Calculated properties

Formula; Symmetry; Case; Theory; Result
tetragonal Ir₂Pd; I4/mmm; -2% uniaxial deformation along [001]; PET-OMAD-S (machine-learned potential); volume 14.1 A^3/atom
CsSnF3; Pm-3m; -; PBEsol; calculated bandgap 1.34 eV